DFT results

PaWBeB (P212121) was studied in DFT (PBEsol), where its net magnetic moment equals 0.0 μB/atom.

β-strontium carbodiimide (R-3m) was studied in r2SCAN meta-GGA (remark: without LO-TO splitting), where its highest zone-center phonon frequency equals 2040 cm-1.

FePtP4 (P2_1/c) was studied in r2SCAN meta-GGA, where its volume equals 15 Å³/atom.

Within r2SCAN meta-GGA, LiCaCu2N2 (P-4m2) is found to have a formation energy of -0.3 eV/atom.

ordered Hg0.25Zn0.75Se (P-43m) was studied in r²SCAN, with polar phonons by Feynman's polaron, where its mass of the electrons' large polaron equals 0.096 mₑ and its mass of the holes' large polaron equals 1.009 mₑ.

Li4Ge4Te3Se3 (Cm) was studied in r2SCAN meta-GGA, where its electronic permittivity equals 16.09.

Within r2SCAN meta-GGA, palladium monohydride (P6_3mc) is found to have a logarithmic mean energy of the phonons that couple of 22.8 meV, a London penetration depth without defects in r2SCAN of 36 nm, a coherence length without defects in r2SCAN of 402 nm, a spread of the superconducting gap over the Fermi surface in r2SCAN of 82 % and a product of λ and the phonons' mean square energy in r2SCAN of 1821 meV².

CaAcSb (I4/mmm) was studied in DFT (PBEsol), where its volume equals 33 Å³/atom.

TiWRe2 (Fm-3m) was studied in phonons alone in PBEsol, at 300 K, where its mean free path of electrons at 300 K equals 22.4 nm.

Within DFT (PBEsol), wurtzite lithium fluoride (P6_3mc) is found to have a density of 2.16 g/cm³. As measured, LiF (Fm-3m) has a density of 2.646 g/cm³ (single crystal, extrapolated to 0 K).

ScGaF6 (P312) (temperature: 300) was studied in Boltzmann equation in PET-MAD (on a structure that the potential relaxed and DFT didn't), where its mean lattice thermal conductivity at 300 K by the Boltzmann equation in a learned potential equals 7.30 W/(m K), its lattice thermal conductivity in its best direction at 300 K by the Boltzmann equation in a learned potential equals 10.60 W/(m K), its lattice thermal conductivity in its worst direction at 300 K by the Boltzmann equation in a learned potential equals 5.70 W/(m K), its ratio of the best direction's lattice thermal conductivity to the worst's at 300 K by the Boltzmann equation in a learned potential equals 1.87, its mean lattice thermal conductivity with one isotope of each element at 300 K by the Boltzmann equation in a learned potential equals 7.30 W/(m K) and its mean width of the phonons, as a share of their frequency, at 300 K by the Boltzmann equation in a learned potential equals 2.1 %.

Within r²SCAN+rVV10, BiSBr (C2/m) is found to have a net magnetic moment of 0.0 μB/atom.